Computed values

formula  symmetry  functional  mean interband ε″ (800–2500 nm)
B1 Dy5 Ge3  P6_3/mcm  r2SCAN meta-GGA  24